Computed values

Co2HfSi2 (space group No. 139) by DFT-r2SCAN -> ρ_ab (phonon-limited, 300 K) 18.09 micro-ohm cm, phonon-induced electrical resistivity in the c direction at 300 K 7.463 micro-ohm cm, λ_e-ph 0.221, average distance an electron travels between collisions at 300 K 11.19 nm
SrBi2O4 (space group C2/m), +2% uniaxial strain along [001], other dimensions held by rVV10 -> minimum optical phonon frequency ω_min at the Γ point (imaginary modes negative) 36.32 cm-1
LaAuGa2 (space group No. 166) by DFT-HSE06 (remark: without LO-TO splitting) -> highest optical phonon frequency at Γ 180 cm-1
WH (space group P63/mmc) by DFT-r2SCAN (remark: without LO-TO splitting) -> highest optical phonon frequency at Γ 1047 cm-1